Simulation summary

Compound	Symmetry	System	Functional	Result	measured
Li3Ag3F5Br	P3m1	-	DFT-PBEsol	volume 12 Å3/atom	-
AlSb	F4̄3m, no. 216	-	HSEsol	calculated direct band gap 2.274 eV	smallest direct gap = 2.22 eV (single crystal, 300 K, p-type, electroreflectance)
PrCo2Si2	I4/mmm	on the lattice of PrAg2Si2	DFT-PBE	DOS within ~0.2 eV of EF 2.245 states/eV per atom; near-EF spin polarization 77.83 %; highest spin moment of any atom 2.083 μB	-
half-Heusler YPdBi	F-43m	-	SCAN	lowest ω_opt(Γ) (< 0 if imaginary) 132.3 cm^-1	-
VTaC₂	P4/mmm, no. 123	-	MACE-MPA-0 (machine-learned potential)	volume 10 Å3/atom	-
HfMoO5	C2/m	-1.6% uniaxial strain along [100]	DFT-PBEsol	calculated electronic band gap 2.0 eV	-
NaCl-type CsBr	-	P = 2 GPa	DFT-PBEsol	static relative permittivity 5	CsBr (Pm-3m) at ambient pressure: static permittivity = 6.66 (290 K)
Na2Bi2S3Te	Cm	-0.8% uniaxial strain along [100]	DFT-PBE	conduction-band effective mass 0.22 m0	-